* 4H-SiC(0001) with each outermost Si atom capped by a single OH, reaction O-H* + MoCl5 → O-MoCl4* + HCl, cell footprint 0.98 nm², gas pressure set to 10 Pa: transition-state theory on rev-vdW-DF2//r2SCAN+rVV10 (remark: not checked against measurements; on the hexagonally stacked one of this polytype's two terraces) −kB d ln k_des/d(1/T) of the gaseous product at 250 °C 0.21 eV, log10(k_des/s⁻¹) of the gaseous product at 250 °C 12.3
* amorphous SiO2 with 4.1 OH per nm², reaction [C4H10O3P]* + Mo(cht)(CO)3 → [C4H10O3P]Mo(cht)(CO)2* + CO (Mo(cht)(CO)3 = tricarbonyl(cycloheptatriene)molybdenum) at a full inhibitor layer of butylphosphonic acid (bound by BuPO3H2 + OH* → PC4H10O3* + H2O; 3.4 per nm²), 1.45 nm² cell, gas at 10 Pa: transition-state theory on ωB97M-V//r2SCAN+rVV10 (remark: not checked against measurements; one patch of a glass that a learned potential made; the separated products may be too high; the slab has a lower form; with estimated vibrations) −kB d ln k_des/d(1/T) of the gaseous product at 250 °C 0.73 eV, log10(k_des/s⁻¹) of the gaseous product at 250 °C 8.1
* hydroxylated monoclinic ZrO2(-111), with 4.5 bridging OH per nm², reaction C2H3O2* + H2O → AcOH + OH* at a full inhibitor layer of acetic acid (bound by AcOH + OH* → C2H3O2* + H2O; 4.5 per nm²), 1.33 nm² cell, gas at 10 Pa: transition-state theory on r2SCAN+rVV10 (remark: this method missed its lab check on layers' densities and losses) −kB d ln k_des/d(1/T) of the gaseous product at 250 °C 1.01 eV, log10 of the attempt frequency for desorption of the volatile product in s⁻¹ at 250 °C 18.6, log10(k_des/s⁻¹) of the gaseous product at 250 °C 8.9
* amorphous Si3N4 surface with 4.3 NH2 and 4.3 NH groups per nm² after MoOF4 reacts with N-H* to form N-MoOF3* and release HF, reaction MoOF3* + H2 → MoHOF2* + HF, cell footprint 1.16 nm², gas pressure set to 10 Pa: transition-state theory on optB88-vdW//r2SCAN+rVV10 (remark: not checked against measurements; its edge-sharing tetrahedra may be unusually reactive; one patch of a glass that a learned potential made; the slab has a lower form; with estimated vibrations) −kB d ln k_des/d(1/T) of the gaseous product at 250 °C 0.46 eV, log10(k_des/s⁻¹) of the gaseous product at 250 °C 11.7
* OH-terminated amorphous Al2O3 (7.2 OH nm⁻²), reaction OH* + Hacac → acac* + H2O (Hacac = acetylacetone (enol)), cell footprint 1.11 nm², gas pressure set to 10 Pa: transition-state theory on ωB97M-V//r2SCAN+rVV10 (remark: not checked against measurements; one patch of a glass that a learned potential made; other bonds change too; the slab has a lower form) −kB d ln k_des/d(1/T) of the gaseous product at 250 °C 0.77 eV, log10(k_des/s⁻¹) of the gaseous product at 250 °C 9.1
* OH-covered Cu2O(100) (5.6 bridging OH per nm²), a model for native Cu oxide, reaction OH* + EtOH → OEt* + H2O (EtOH = ethanol), cell footprint 1.43 nm², gas pressure set to 10 Pa: transition-state theory on optB88-vdW//r2SCAN+rVV10 (remark: not checked against measurements) −kB d ln k_des/d(1/T) of the gaseous product at 250 °C 0.31 eV, log10(k_des/s⁻¹) of the gaseous product at 250 °C 12.8
* a-WO3 surface (4.1 OH nm⁻²) representing the native oxide of tungsten, reaction O-H* + Ru(EtCp)2 → O-Ru(EtCp)* + EtCpH (Ru(EtCp)2 = bis(ethylcyclopentadienyl)ruthenium) at a full inhibitor layer of butylphosphonic acid (bound by BuPO3H2 + OH* → PC4H10O3* + H2O; 1.4 per nm²), less one molecule per cell,, cell footprint 1.46 nm², gas pressure set to 10 Pa: transition-state theory on HSE06-D3(BJ)//r2SCAN+rVV10 (remark: not checked against measurements; one patch of a glass that a learned potential made; the separated products may be too high; with estimated vibrations) −kB d ln k_des/d(1/T) of the gaseous product at 250 °C 0.73 eV, log10(k_des/s⁻¹) of the gaseous product at 250 °C 12.6
* disordered RuO2 on Ru(0001) with an OH density of 3.8 nm⁻² (ruthenium native-oxide model), reaction [C4H9S]* + Ru(tmm)(CO)3 → [C4H9S]Ru(tmm)(CO)2* + CO (Ru(tmm)(CO)3 = tricarbonyl(trimethylenemethane)ruthenium) at a full inhibitor layer of butanethiol (bound by BuSH + OH* → C4H9S* + H2O; 3.8 per nm²), less one molecule per cell,, cell footprint 1.57 nm², gas pressure set to 10 Pa: transition-state theory on rev-vdW-DF2//r2SCAN+rVV10 (remark: not checked against measurements; its electronic state is in doubt; one patch of a glass that a learned potential made; the reference layer relaxed to a lower form; with estimated vibrations) −kB d ln k_des/d(1/T) of the gaseous product at 250 °C 0.23 eV, log10(k_des/s⁻¹) of the gaseous product at 250 °C 12.4
* Cu(100), with half a layer of Cl in fourfold hollows (c(2×2)), reaction Cl* + BuSH → SBu* + HCl (BuSH = butanethiol), 1.01 nm² cell, gas at 10 Pa: transition-state theory on optB88-vdW//r2SCAN+rVV10 (remark: not checked against measurements) −kB d ln k_des/d(1/T) of the gaseous product at 250 °C 0.25 eV, log10(k_des/s⁻¹) of the gaseous product at 250 °C 11.8
* OH-terminated amorphous HfO2 (6.7 OH nm⁻²), reaction O-H* + Hf(MeCp)2Me(OMe) → O-Hf(MeCp)2(OMe)* + CH4 (Hf(MeCp)2Me(OMe) = methoxo(methyl)bis(methylcyclopentadienyl)hafnium), cell footprint 1.19 nm², gas pressure set to 10 Pa: transition-state theory on optB88-vdW//r2SCAN+rVV10 (remark: not checked against measurements; one patch of a glass that a learned potential made; with estimated vibrations) −kB d ln k_des/d(1/T) of the gaseous product at 250 °C 0.35 eV, log10(k_des/s⁻¹) of the gaseous product at 250 °C 12.3
* clean molybdenum (110) surface, reaction C4H7O* + H2 → butanal + H* at a full inhibitor layer of butanal (bound by butanal → C4H7O* + ½ H2; 5.9 per nm²), cell footprint 1.54 nm², gas pressure set to 10 Pa: transition-state theory on rev-vdW-DF2//r2SCAN+rVV10 (remark: r2SCAN+rVV10 missed its lab check on layers' densities and losses; the reference surface relaxed to a lower form) −kB d ln k_des/d(1/T) of the gaseous product at 250 °C 1.50 eV, log10(k_des/s⁻¹) of the gaseous product at 250 °C 4.8
* wurtzite-type CoO(0001) surface with a bridging OH coverage of 5.7 nm⁻² (model of the native oxide of Co), reaction C2H3O2* + H2 → AcOH + H* at a full inhibitor layer of acetic acid (bound by AcOH + OH* → C2H3O2* + H2O; 5.7 per nm²), cell footprint 1.40 nm², gas pressure set to 10 Pa: transition-state theory on optB88-vdW//r2SCAN+rVV10 (remark: r2SCAN+rVV10 missed its lab check on layers' densities and losses; this method nearly closes the oxide's gap) −kB d ln k_des/d(1/T) of the gaseous product at 250 °C 1.17 eV, log10(k_des/s⁻¹) of the gaseous product at 250 °C 6.2
* OH-terminated amorphous Ta2O5 (4.7 OH nm⁻²), reaction O-H* + Ru(EtCp)2 → O-Ru(EtCp)* + EtCpH (Ru(EtCp)2 = bis(ethylcyclopentadienyl)ruthenium) at a full inhibitor layer of acetic acid (bound by AcOH + OH* → C2H3O2* + H2O; 3.9 per nm²), less one molecule per cell,, cell footprint 1.27 nm², gas pressure set to 10 Pa: transition-state theory on ωB97M-V//r2SCAN+rVV10 (remark: not checked against measurements; one patch of a glass that a learned potential made; other bonds change too; the slab has a lower form; with estimated vibrations) −kB d ln k_des/d(1/T) of the gaseous product at 250 °C 1.09 eV, log10(k_des/s⁻¹) of the gaseous product at 250 °C 9.2
* Si(100)-(2×1), with one H on each dimer atom, reaction Si-H* + HfI4 → Si-I* + HfHI3, 1.18 nm² cell, gas at 10 Pa: transition-state theory on ωB97M-V//r2SCAN+rVV10 (remark: not checked against measurements) −kB d ln k_des/d(1/T) of the gaseous product at 250 °C 0.88 eV, log10(k_des/s⁻¹) of the gaseous product at 250 °C 9.8
* OH-terminated amorphous TiO2 (4.1 OH nm⁻²), reaction O-H* + Hf(NMe2)4 → O-Hf(NMe2)3* + HNMe2 (Hf(NMe2)4 = tetrakis(dimethylamido)hafnium), cell footprint 1.46 nm², gas pressure set to 10 Pa: transition-state theory on r2SCAN+rVV10 (remark: not checked against measurements; one patch of a glass that a learned potential made) −kB d ln k_des/d(1/T) of the gaseous product at 250 °C 1.26 eV, log10 of the attempt frequency for desorption of the volatile product in s⁻¹ at 250 °C 18.0, log10(k_des/s⁻¹) of the gaseous product at 250 °C 5.8